Calculated properties

| formula | case | theory | remark | result |
|---|---|---|---|---|
| *CH2CCH2 → *CH2C + *CH2 on the Si-terminated (112) facet of tetragonal-phase WSi2 | - | r2SCAN+rVV10//rev-vdW-DF2 | not checked against measurements; the surface itself rearranges | surface reaction energy ΔE, each adsorbate in its own cell -0.21 eV |
| Ru(0001) with a terrace Cl coverage of 4.0 nm⁻² | etch step *RuO2 + *Cl → RuO2Cl(g) (the Ru is an adatom, and takes Cl from the terrace), 1.01 nm² cell | rev-vdW-DF2//r2SCAN+rVV10 | not checked against measurements; the open-shell product is less sure | ΔE_rxn (to separated products) 4.89 eV; ΔE_des of the gaseous product 4.32 eV; product desorption energy from the most stable adsorption geometry found 4.47 eV |
| reaction Ti(N(CH3)2)Cl* → TiCl* + N(CH3)2* on Si-terminated C49-TiSi2(021) (axes a < c < b) | - | optB88-vdW//rev-vdW-DF2 | this method puts whole depositions too far uphill | surface reaction energy ΔE, each adsorbate in its own cell -0.20 eV |
| F atom transfer from adsorbed SiF2I2 to the Si-terminated NbSi2(10-12) surface, leaving SiFI2* | - | rev-vdW-DF2 | not checked against measurements | surface reaction energy ΔE, each adsorbate in its own cell -0.83 eV |